Calculated properties

Compound  Symmetry  Method  Result
Sc8PTe3Se3  R-3m, no. 166  r²SCAN  shortest Sc–P distance 2.55 Å; shortest Sc–Se distance 2.66 Å; shortest Sc–Te distance 2.93 Å
Ba2PuTcO6  Fm-3m  r²SCAN  shortest Tc–O distance 2.02 Å; shortest Pu–O distance 2.20 Å; shortest Ba–O distance 2.99 Å
C8H10N2OS  P-1  r2SCAN+rVV10  shortest H–N distance 1.01 Å; shortest C–H distance 1.08 Å; shortest C–N distance 1.33 Å; shortest C–O distance 1.36 Å; C–C nearest-neighbor distance 1.38 Å; shortest C–S distance 1.71 Å
NiPt6Zn  P4/mmm, no. 123  r²SCAN  shortest Ni–Pt distance 2.72 Å; Pt–Pt nearest-neighbor distance 2.72 Å; shortest Pt–Zn distance 2.74 Å
K4In2S5  P-1, no. 2  r2SCAN+rVV10  shortest In–S distance 2.39 Å; shortest K–S distance 3.00 Å
CaYCuS3  P21/m  r²SCAN  shortest Cu–S distance 2.33 Å; shortest Y–S distance 2.70 Å; shortest Ca–S distance 2.89 Å
Rb2HgCdBr6  C2/m, no. 12  r2SCAN+rVV10  shortest Hg–Br distance 2.62 Å; shortest Cd–Br distance 2.70 Å; shortest Rb–Br distance 3.47 Å
FeNb2VSe10  Pm, no. 6  r2SCAN+rVV10  Se–Se nearest-neighbor distance 2.36 Å; shortest Fe–Se distance 2.42 Å; shortest V–Se distance 2.45 Å; shortest Nb–Se distance 2.63 Å
Sc2ZnN  Cmcm, no. 63  r²SCAN  shortest Sc–N distance 2.20 Å; Zn–Zn nearest-neighbor distance 2.60 Å
Zr2Co3Ru  P63/mmc  r²SCAN  Co–Co nearest-neighbor distance 2.37 Å; shortest Co–Ru distance 2.58 Å; shortest Zr–Ru distance 2.87 Å
Sr2Cu4AsP3  P-4m2, no. 115  r²SCAN  shortest Cu–P distance 2.36 Å; shortest Cu–As distance 2.45 Å; shortest Sr–P distance 3.17 Å
BaSrSn4  F-43m, no. 216  r²SCAN  Sn–Sn nearest-neighbor distance 3.09 Å; shortest Ba–Sn distance 3.78 Å; shortest Sr–Sn distance 3.81 Å